Calculated properties

When Cu2GeHgS2Te2 in #5 ((010) in-plane biaxial strain of +2%, no out-of-plane cell relaxation) is calculated with DFT-r2SCAN, the strain energy per atom is 7.416 meV atom⁻¹ and the ⟨σ∥⟩ (tension positive) is 2.359 GPa.